Computed values

r2SCAN + spin-orbit coupling predicts that electrons in HgTe [P3221] (remark: The undoped crystal's own electrons and holes change the coefficient by 10 μV/K or more up to 10¹⁹ per cm³ at 900 K, and the second set's often at heavier doping and lower temperature too. Those values hang on the gap, and on giving electrons and holes the same relaxation time. r2SCAN usually makes a gap too narrow. HSE06 gives these bands a gap of 0.89 eV) has a Seebeck coefficient S at T = 300 K and doping concentration 1e+18 cm⁻³ of -431 μV/K, a Seebeck coefficient S at T = 300 K and doping concentration 1e+19 cm⁻³ of -254 μV/K, a Seebeck coefficient S at T = 300 K and doping concentration 1e+20 cm⁻³ of -120 μV/K and a Seebeck coefficient S at T = 300 K and doping concentration 1e+21 cm⁻³ of -37 μV/K.